First-principles data

ScCp2Cl adsorbed on Al/Sc-terminated Al3Sc(111) precovered with 5.4 C2H5 per nm², 2.03 nm² cell; optB88-vdW//rev-vdW-DF2 (remark: the same calculation in rev-vdW-DF2 missed its lab check on clean surfaces); adsorption energy ΔE_ads (exothermic negative): -0.93 eV
CO on unpassivated TaC(100), coverage 0.78 per nm², intact; RPBE (remark: the same calculation in r2SCAN+rVV10 missed its lab check); adsorbate binding energy E_b (more negative = stronger binding): -0.83 eV
SiH3N(CH3)2 on NiSi(111) (Ni/Si termination) precovered by N,N′-dimethylacetamidinate at 1.9 per nm², 1.54 nm² cell, Me-amd: N,N'-dimethylacetamidinate; optB88-vdW//rev-vdW-DF2 (remark: the same calculation in rev-vdW-DF2 missed its lab check on clean surfaces; the layer rearranges into a higher form than its reference, and a lower one may exist; an adsorbed state may be short-lived; the search may have missed a lower arrangement of the layer); adsorption energy ΔE_ads (exothermic negative): -0.94 eV
phenol adsorbed on Si(111), with one H on each top Si atom, coverage 0.87 per nm², intact; RPBE-D3//r²SCAN+rVV10 (remark: not checked against measurements); adsorbate binding energy E_b (more negative = stronger binding): -0.38 eV
CoH(PF3)4 adsorbed on Si-terminated CoSi2(111) precovered with 4.0 CH3 per nm², 1.49 nm² cell; optB88-vdW//rev-vdW-DF2 (remark: the same calculation in rev-vdW-DF2 missed its lab check on clean surfaces); adsorption energy ΔE_ads (exothermic negative): -0.83 eV; ΔΔE_ads vs. clean surface (positive = weaker binding): -0.09 eV
hydroxylated MgO(111) carrying 13.1 bridging OH per square nanometre, with adsorbed CF2, coverage 1.09 per nm², intact; ωB97M-V//r²SCAN+rVV10 (remark: not checked against measurements; at best metastable, as a reacted form is lower in r2SCAN+rVV10); adsorbate binding energy E_b (more negative = stronger binding): -0.59 eV
W(NtBu)2(NMe2)2 adsorbed on chlorinated rutile TiO2(110), with 2.6 terminal Cl and 2.6 bridging Cl per nm², coverage 0.44 per nm², intact; rev-vdW-DF2//r²SCAN+rVV10 (remark: not checked against measurements; its spin isn't that in which it was relaxed; the gap nearly closes, so it's sensitive to the cell and method; depends on the slab's thickness); adsorbate binding energy E_b (more negative = stronger binding): -1.17 eV
N2 on Rh(111) with 3.0 preadsorbed PF3 per nm², 1.01 nm² cell; RPBE//rev-vdW-DF2 (remark: the same calculation in rev-vdW-DF2 missed its lab check on clean surfaces); adsorption energy ΔE_ads (exothermic negative): -0.20 eV; ΔΔE_ads vs. clean surface (positive = weaker binding): 0.01 eV